formula; space group; system; method; remark; result
Si13C; Imm2, #44; neutral Si vacancy defect (site 4 of 7), 28-atom host supercell; r2SCAN+rVV10; doubtful: the moment doesn't fit the electron count, so bands are partly filled on this k-mesh; "net μ_spin per cell 0.997 μB; largest on-site spin moment 0.154 μB"
Ni2Si; Pmmn; -; HSEsol; -; near-Fermi-level density of states (DOS, window half-width ≈ 0.2 eV) 0.234 states/eV per atom